Calculated properties

Q: What does DFT (r2SCAN) give for HfTiMn₂FeSi (space group Cmc2₁)?
A: The bulk modulus B_0 is 119 GPa.

Task: estimate the DFT (r2SCAN) result for the (101) facet of monoclinic Sr₂ZnWO₆.
Answer: γ_surf 1.11 J m⁻²

Task: estimate the DFT (r2SCAN) result for CuPt-ordered In₂AsP.
Answer: calculated density 5.14 g/cc, signed distance to the hull of all other phases (positive above) 7 meV/atom and atomization energy per atom 3.14 eV per atom

Task: estimate the DFT (r2SCAN) result for Zr4CN3 (space group Pm-3m).
Answer: net magnetic moment μ 0.00 μB/atom